Calculations on an intermediate of the gas-phase ligand exchange WOF4 + Al(N(CH3)2)3 → WO(N(CH3)2)F3 + Al(N(CH3)2)2F (spin singlet, original and newly formed bonds coexisting) with ωB97X-D3(BJ) yield an entropy relative to the separated reactants at 298 K and 1 bar of -187.2 J/(mol K) and a Hirshfeld charge of the first reactant fragment of -0.08 e. Calculations on the (B_Al–Ga_Al) defect complex in wurtzite aluminum nitride (charge 0, atom: B with 4 N at 1.66 to 1.69 Å, part of the defect) with PBEsol ΔSCF on r2SCAN geometries (remark: such values missed their lab check, which had only other elements) yield a B 1s BE shift referenced to the boron-on-aluminum defect with charge 0 of -0.02 eV. With harmonic transition-state theory on optB88-vdW//rev-vdW-DF2, we obtain for the loss of one H atom from adsorbed CH₃CCH to the Ir(100) surface, leaving CH₂CCH* and H* (remark: the same calculation in rev-vdW-DF2 missed its lab check on barriers) a log10 of the forward rate coefficient in s⁻¹ at 200 °C of 6.2, a log10 of the forward rate coefficient in s⁻¹ at 300 °C of 7.4, a log10 of the forward rate coefficient in s⁻¹ at 400 °C of 8.2, a common logarithm of the rate constant of the back reaction in s⁻¹ per site, at 300 °C and unit coverages of 6.2 and a log10 of the reaction probability per gas-surface collision at 300 °C of 0.0. With HSE06, we obtain for a Tc_Zr center in monoclinic zirconium dioxide in #14 (M_tot = 1 μ_B at q = +2, M_tot = 2 μ_B at q = +1) (remark: such values missed their lab check) a lattice relaxation energy in charge state +2, starting from the relaxed structure of charge state +1 of 0.94 eV, a Huang–Rhys factor for lattice relaxation after the charge-state change +1 → +2, evaluated in charge state +2 of 21, a ħω_eff, charge state q = +2, along the +2/+1 configuration coordinate of 37 meV, a lattice relaxation energy in charge state +1, starting from the relaxed structure of charge state +2 of 1.03 eV, a Huang–Rhys factor for lattice relaxation after the charge-state change +2 → +1, evaluated in charge state +1 of 24 and a ħω_eff, charge state q = +1, along the +2/+1 configuration coordinate of 36 meV. Calculations on the reaction in which HO₂⁻ in water oxidizes the silicon–silicon bond of the Si model cluster SiH₂(SiH₃)-SiH₃ (no further explicit waters, etchant at 1 mol/L, an alternative to the lowest path found, multistep oxidation) with ωB97M-V/C-PCM//B3LYP-D4 (remark: this method missed its lab check; rough, as a constrained structure stands in for a saddle; with so few waters the barrier may be far off) yield a Gibbs free energy barrier at 25 °C (largest rise from the reactants or any preceding minimum) of 31.4 kJ mol⁻¹. Calculations on the reaction Ni(CH2CHCH2)(Cp)* → Ni(Cp)* + CH2CHCH2* on Ni/Si-terminated NiSi(010) (axes b < a < c) with optB88-vdW//rev-vdW-DF2 (remark: this method puts whole depositions too far uphill) yield a reaction energy with each species adsorbed separately of -1.48 eV. Calculations on a surface Zn atom (bonded to 3 O, and to O of the adsorbate; level with the adsorbate-free surface's top heavy atom; Zn-O 1.90 to 1.99 Å, Zn-adsorbate O 1.98 Å) beside reacted HCOOH (split into CHO2 (on Zn) and H (on O)) on clean wz-ZnO(101̄0) surface (adsorbed at a surface density of 0.75 × 10¹⁴ per cm²) with r2SCAN on r2SCAN+rVV10 geometries (remark: other products may be lower) yield an atoms-in-molecules (AIM) charge on Zn in the ground state of 1.31 e and an atoms-in-molecules (AIM) charge on Zn with the core vacancy present and its charge counted of 1.90 e. Calculations on Cl substituting for C next to vanadium substituting for Si in 4H-silicon carbide (4H polytype, charge -1, spin 3/2, on the hexagonal site of C and the hexagonal site of Si, about Cs symmetry, nucleus: V with 3 C at 1.99 to 2.00 Å and 1 Cl at 2.34 Å, part of the defect and with the most spin) with DD-PBE0 on HSE06 geometries yield a site spin magnetisation (Voronoi-cell integration) of 2.285 electrons. Calculations on TaF₅ adsorbed on a silicon-terminated TaSi₂(101̄2) slab precovered with 17.7 tantalum atoms per nm² (cell cross-section 1.53 nm^2) with rev-vdW-DF2 (remark: an adsorbed state may be short-lived; the layer has a lower arrangement that the search missed) yield a shortest bond from adsorbate Ta to surface Ta of 2.68 Å, a minimum adsorbate–surface F–Ta distance of 2.02 Å and a longest tantalum-fluorine bond length in the adsorbate of 2.20 Å. Calculations on wurtzite AlN with Y on 8.33% of the cation sites ((0001) film at -2% biaxial strain, one quasi-random Al44Y4N48 cell, uniform polarization reversal through the layered hexagonal structure) with LDA (remark: not checked against measurements) yield an energy barrier for polarization reversal of 540.8 meV per formula unit and a ΔE between final and initial polarization states, E_final − E_initial, with dopants kept on their original sites of 0.6 meV per formula unit. Calculations on an In atom (bonded to 5 O; 2.94 Å from the defect) at an O vacancy holding two H (charge +2; as one H on metal and a hydroxyl; the missing O was bonded to 1 In, 1 Ga and 1 Zn; nearest metals Zn at 1.9 Å, Ga at 2.1 Å, In at 2.9 Å, Ga at 3.3 Å and Ga at 3.3 Å) in non-crystalline In–Ga–Zn oxide with [In]:[Ga]:[Zn] = 1:2:1 with r2SCAN (remark: such values missed their lab check, which had only other elements; a learned potential made the glass) yield a C_Q (e²qQ/h) of ¹¹⁵In of 159 MHz and an EFG asymmetry parameter η of 0.82. Calculations on an ordered monolayer of the phosphonic acid C6H7O3P (R-PO(OH)2 → RPO3H* + H*, R = phenyl, H* on a surface anion) on pristine α-Al₂O₃(11̄02) (areal density 2.74 nm⁻², 2-molecule supercell) with optB88-vdW on rev-vdW-DF2 geometries (remark: this kind of calculation missed its lab check; such changes were mostly too negative; protons moved, so the layer isn't quite the equation's product) yield a ΔΦ (vacuum level shift, no band bending) of -0.16 eV. Calculations on an O atom (bonded to 1 In and 2 Ga; to 3 Ga without the defect; 1.50 Å from the defect) at an O vacancy (charge +2; the missing O was bonded to 1 In and 2 Ga; nearest metals Ga at 1.7 Å, Ga at 1.8 Å, In at 2.1 Å, Ga at 2.9 Å and Ga at 3.2 Å) in amorphous In-Ga oxide (In:Ga = 1:1) with HSE06 on r2SCAN geometries (remark: such values missed their lab check; a learned potential made the glass; includes a lasting rearrangement of the glass) yield a ¹⁷O quadrupolar coupling constant C_Q of 4.08 MHz. With r2SCAN, we obtain for a Ga atom (bonded to 4 O; 3.06 Å from the defect) at an O vacancy holding two H (charge +2; as one H on metal and a hydroxyl; the missing O was bonded to 3 Ga; nearest metals Ga at 1.8 Å, Ga at 1.9 Å, Ga at 2.3 Å, Ga at 3.0 Å and Ga at 3.7 Å) in Ga₂O₃ in the amorphous state (remark: not checked against measurements; a learned potential made the glass; without the cell's charged background, about 0.2 eV higher per unit of positive charge; with the core hole its sign may differ) an initial-state gallium 1s core-electron binding energy minus its mean value in the film without defects of -0.02 eV and an initial-state Ga 1s core-level binding energy shift relative to the same atom in the defect-free structure of 0.25 eV. Calculations on a Pt_Sn center in rutile stannic oxide (charge +1, spin 1/2, about D2h symmetry, nucleus: Sn with 6 O at 2.05 to 2.16 Å, 3.73 Å from the atom with the most spin, mean of 4 alike) with HSE06 (remark: the isotropic part lacks core polarization) yield a principal ¹¹⁹Sn hyperfine coupling constant of smallest magnitude of 39.2 MHz, an intermediate-magnitude principal value of the ¹¹⁹Sn hyperfine tensor of 41.0 MHz and a tin-119 hyperfine tensor eigenvalue with the largest absolute value of 44.9 MHz. With BEEF-vdW on rev-vdW-DF2 geometries, we obtain for an ordered monolayer of the carboxylic acid C5H10O2 (R-COOH → RCOO* + ½ H2, R = butyl) on bare θ-TaN(0001), Ta termination (remark: this kind of calculation missed its lab check; at one density or more, a carboxylate has bent over, and binds through its carbon too) a grafting density σ with minimum energy per molecule (σ = 3.84, 4.48 or 5.38) of 3.84 molecules/nm². With ωB97X-D3(BJ), we obtain for the gas-phase abstraction Mo((CH3)3CN)2Cl2 + CH3 → Mo((CH3)3CN)2Cl + CH3Cl a R_Mo–Cl (reacting bond in reactant 1) of 2.29 Å, a Mo-Cl Mayer BO (reacting bond, reactant 1) of 0.93 and a Hirshfeld charge q_Mo in reactant 1 of 0.70 e. With r2SCAN+rVV10, we obtain for the reaction Si-O + H2S → Si-SH + H-O of one molecule with one Si-O bond in amorphous Si2N2O (at one 1.63 Å bond picked for a low transition state and for a low product, with the attacked Si bonded to 3 O and 1 N, and the leaving O to 2 Si at an angle of 120° to the bond, before the molecule comes) (remark: a learned potential made the glass) an atoms-in-molecules (AIM) charge on the Si undergoing attack of 3.19 e and a Bader effective charge of the departing O atom of -1.62 e. Calculations on the gas-phase dissociation Sc(OH)(OiPr)2 → Sc(OiPr)2 + OH with PBE0-D3(BJ)//ωB97X-D3(BJ) (remark: not checked against measurements) yield a 0 K bond dissociation energy of 5.21 eV. With r2SCAN+rVV10, we obtain for the reaction Nb-O + H2 → Nb-H + H-O of one molecule with one Nb-O bond in Nb₂O₅ in the amorphous state (one bond chosen for a low-lying TS, d(Nb–O) = 3.99 Å, ∠Nb–O–Nb = 55° and 167° from this bond, 6 O on the attacked Nb, 2 Nb on the leaving O) (remark: not checked against measurements; a learned potential made the glass; other bonds change too; the search is unsure in glasses with a metal; counted from a lower form of the glass) a pre-reactive complex energy relative to the separated reactants (free molecule and empty glass) of -0.03 eV. With ωB97M-V/SMD//B3LYP-D4, we obtain for Si(OH)₃–CH₃ + HF₂⁻(aq) (Si–C cleavage, low-k SiCOH cluster model) (associative attack at 1 molar etchant, with 2 more water molecules included explicitly) (remark: this method missed its lab check) a Gibbs free energy barrier at 25 °C (largest rise from the reactants or any preceding minimum) of 149.6 kJ mol⁻¹, a per-bond log10 TST rate (rate in s⁻¹) for 1 M etchant at T = 25 °C of -13.4 and an Eyring log(k_2/M⁻¹ s⁻¹) per bond at 25 °C and infinite dilution of -13.4. Calculations on a Zn atom (bonded to 4 O; 3.14 Å from the defect) at an O vacancy holding two H (charge 0; as two H on metals; the missing O was bonded to 2 In, 1 Ga and 1 Zn; nearest metals Zn at 2.1 Å, Ga at 2.1 Å, In at 2.2 Å, In at 2.3 Å and In at 3.4 Å) in non-crystalline In–Ga–Zn oxide with [In]:[Ga]:[Zn] = 5:1:3 with r2SCAN (remark: not checked against measurements; a learned potential made the glass; with the core hole its sign may differ) yield an initial-state zinc 1s core-electron binding energy minus its mean value in the film without defects of 0.24 eV and an initial-state Zn 1s core-level binding energy shift relative to the same atom in the defect-free structure of 0.06 eV. With LAK on r2SCAN geometries, we obtain for an O atom (bonded to 1 In and 2 Ga; 2.59 Å from the defect) at interstitial H (charge -1; as H on metal; nearest metals Ga at 1.7 Å, Zn at 1.8 Å, Ga at 2.7 Å, Ga at 3.1 Å and In at 3.2 Å) in non-crystalline In–Ga–Zn oxide with [In]:[Ga]:[Zn] = 2:3:1 (remark: such values missed their lab check; a learned potential made the glass; usually not the lowest form at this charge) a ¹⁷O quadrupolar coupling constant C_Q of 4.65 MHz. With DD-PBE0 on HSE06 geometries, we obtain for a Mgᵢ center in silicon-I (charge +1, spin 1/2, about Td symmetry, nucleus: Si with 4 Si at 2.36 Å, 7.09 Å from the atom with the most spin, mean of 4 alike) (remark: probably depends on the cell's size; sensitive to the k-mesh; rough, as it's sensitive to the k-mesh; the isotropic part lacks core polarization) an isotropic HFCC of ²⁹Si of -8.54 MHz and a ²⁹Si anisotropic hyperfine parameter b (with A∥ = a + 2b) of -0.06 MHz.